Calculated properties

Nb3Te4 in P6_3/m, hexagonal was studied in TM, where its density of states within about 0.4 eV of the Fermi level equals 0.462 states/eV per atom. Within r²SCAN, Sc6P3As2Sb in C2/m, monoclinic is found to have a density of states within about 0.4 eV of the Fermi level of 0.140 states/eV per atom. Within HISS, a neutral vanadium-site vacancy (v_V) in Ta2V3Ni in R-3m, rhombohedral (supercell size: 24 atoms) is found to have a density of states within about 0.4 eV of the Fermi level of 0.712 states/eV per atom. Hf3N in P6_322, hexagonal was studied in HSE06 (remark: doubtful: the average over energy may be far from the value at the Fermi level itself, and can even change the other way), where its density of states within about 0.4 eV of the Fermi level equals 0.278 states/eV per atom. An iodine substitutional on sulfur (IS) in Sc4PSe2S in P2/m, monoclinic (1 in every 4 substituted) was studied in optB88-vdW, where its density of states within about 0.4 eV of the Fermi level equals 0.514 states/eV per atom. Within HLE17, a neutral zinc antisite on the aluminum site (ZnAl) in ZnAl in P4/nmm, tetragonal (supercell size: 32 atoms) (remark: doubtful) is found to have a density of states within about 0.4 eV of the Fermi level of 0.357 states/eV per atom. A molybdenum substitutional on niobium (MoNb) in MgNbPd6 in P4/mmm, tetragonal (1 in every 4 substituted) was studied in HISS (remark: doubtful), where its density of states within about 0.4 eV of the Fermi level equals 0.184 states/eV per atom. A neutral H interstitial in Ba5Sr4 in I4/mmm (27-atom cell) was studied in r2SCAN+SOC, where its density of states within about 0.4 eV of the Fermi level equals 1.363 states/eV per atom. V2AlC MAX phase in P6_3/mmc, hexagonal was studied in HISS, where its density of states within about 0.4 eV of the Fermi level equals 0.421 states/eV per atom. A calcium substitutional on magnesium (CaMg) (site 1 of 5) in Mg12PdIn3 in P4/mmm, tetragonal (Ca doping level: 4.17%) was studied in LAK, where its density of states within about 0.4 eV of the Fermi level equals 0.397 states/eV per atom. Within HSE06, a zinc substitutional on copper (ZnCu) in CaNi3CuB in P6/mmm, hexagonal (1 in every 6 substituted) is found to have a density of states within about 0.4 eV of the Fermi level of 0.256 states/eV per atom. A neutral Ir vacancy (next to 4 Cu and 8 Ir) in Ir3Cu in C2/m (36-atom cell) was studied in PBEsol, where its density of states within about 0.4 eV of the Fermi level equals 0.982 states/eV per atom. Within optB88-vdW, mitrofanovite Pt3Te4 is found to have a density of states within about 0.4 eV of the Fermi level of 0.371 states/eV per atom. Within SOGGA, Ba7YAu2Ga2 in Imma, orthorhombic (two widely spaced dopants) is found to have a density of states within about 0.4 eV of the Fermi level of 0.977 states/eV per atom. A nickel substitutional on manganese (Ni_Mn) in VMnFeGa in F-43m, cubic (1 in every 8 substituted) was studied in r²SCAN (remark: doubtful), where its density of states within about 0.4 eV of the Fermi level equals 0.663 states/eV per atom, its spin polarisation near the Fermi level equals -20.79 %, its net spin moment of the cell equals 30.16 μB and its largest spin moment on one atom equals 3.469 μB. Hf substituting for Y (8-fold site) in Y10Ga3As3 in P-62m (10% Hf) was studied in MS2, where its density of states within about 0.4 eV of the Fermi level equals 0.703 states/eV per atom. Within v2-sregTM, Y5AgSe4 in C2/m is found to have a density of states within about 0.4 eV of the Fermi level of 0.494 states/eV per atom. Within PBEsol, neutral interstitial vanadium in Ti9VSi6 in P312, trigonal (supercell size: 32 atoms) is found to have a density of states within about 0.4 eV of the Fermi level of 0.717 states/eV per atom. Within HSE12s, a neutral silicon-site vacancy (VSi) (next to 1 Co, 3 Ni, 3 Pt and 3 Si) in CoPtNiSi3 in R3m, rhombohedral (supercell size: 24 atoms) is found to have a density of states within about 0.4 eV of the Fermi level of 0.361 states/eV per atom. A neutral Na-on-Sr antisite in NaSr2Ta3O9 in P-3m1 (30-atom cell) was studied in r²SCAN, where its density of states within about 0.4 eV of the Fermi level equals 0.176 states/eV per atom. Within HSE12s, an iodine substitutional on tellurium (ITe) in Sc4CuTe in P2_1/m, monoclinic (1 in every 4 substituted) is found to have a density of states within about 0.4 eV of the Fermi level of 0.697 states/eV per atom. A gallium substitutional on silicon (GaSi) (site 2 of 3) in Ca2Ir3PtSi4 in C222, orthorhombic (1 in every 12 substituted) was studied in HSE12s, where its density of states within about 0.4 eV of the Fermi level equals 0.364 states/eV per atom. HfTiAsP in P-6m2 was studied in HSE06, where its density of states within about 0.4 eV of the Fermi level equals 0.260 states/eV per atom. CoPt4 in I4/mmm was studied in HSE06, where its density of states within about 0.4 eV of the Fermi level equals 0.615 states/eV per atom, its spin polarisation near the Fermi level equals -17.35 % and its largest spin moment on one atom equals 2.395 μB. An iridium substitutional on platinum (IrPt) in Pt2AgSe4 in I4_1/amd, tetragonal (1 in every 8 substituted) was studied in MS-PBEl, where its density of states within about 0.4 eV of the Fermi level equals 0.402 states/eV per atom. BaInP in P4/nmm, tetragonal was studied in LDA, where its density of states within about 0.4 eV of the Fermi level equals 0.297 states/eV per atom. Within rev-vdW-DF2, Ge substituting for Nb in Nb3Ir in Pm-3n (1 in 24) is found to have a density of states within about 0.4 eV of the Fermi level of 0.740 states/eV per atom. A neutral aluminum antisite on the gallium site (AlGa) in Sr5Ga2Al3Sn in P-6m2, hexagonal (supercell size: 33 atoms) was studied in PBEsol, where its density of states within about 0.4 eV of the Fermi level equals 0.387 states/eV per atom. A neutral copper antisite on the tin site (CuSn) (site 2 of 2) in Pd12CuSn3 in P4/mmm, tetragonal (supercell size: 32 atoms) was studied in PBEsol, where its density of states within about 0.4 eV of the Fermi level equals 0.750 states/eV per atom. A zirconium substitutional on lanthanum (ZrLa) in LaAg3Zn2 in P6_3/mmc, hexagonal (1 in every 6 substituted) was studied in r2SCAN+D3(BJ)+SOC, where its density of states within about 0.4 eV of the Fermi level equals 0.434 states/eV per atom. Within r2SCAN+SOC, HT-TiPtGe is found to have a density of states within about 0.4 eV of the Fermi level of 0.413 states/eV per atom. Lu substituting for V in V in Im-3m (1 in 32) was studied in AM05, where its density of states within about 0.4 eV of the Fermi level equals 1.593 states/eV per atom.